Simulation summary

| crystal | space group | system | method | result |
|---|---|---|---|---|
| Cu6In | P3m1 | - | r2SCAN | volume per atom 13.1 Å³/atom |
| CdHf2O5 | Cc | - | r2SCAN | magnetic moment 0.00 μB per atom |
| LiGa(CO3)2·10H2O | P-1 | - | HSE06 | calculated Eg 6.61 eV |
| cubic perovskite BaMoO3 | Pm-3m | - | r2SCAN | elongation at peak tensile stress 28 %; theoretical tensile strength σ_max in the cubic [001] direction 21.2 GPa |
| Ca2MnRuO6 | P21/c | (100) surface | r2SCAN | surface energy γ 1.34 J/m² |
| RbKS2 | P-62m | - | GW (G0W0 from HSE06) | calculated Eg 4.48 eV |
| Mn3As2 | Ibam | - | r2SCAN+rVV10 | formation energy -0.41 eV/atom |
| α-Zn3(PO4)2 | C2/c | - | r2SCAN | calculated Eg 4.21 eV |